- Zn3Sr4SF13 [#189], intermediate pair configuration: DFT-HSE06 (remark: doubtful: the cell's symmetry or starting geometry may have kept it from a lower structure) shortest distance between the two S atoms 4.015 Å
- ZnTa2SO5 [P1], middle pair: DFT-HSE06 shortest distance between the two S atoms 4.357 Å
- Zr2Ta2Se7S [Pm], close pair: r2SCAN+D3(BJ) shortest distance between the two S atoms 3.620 Å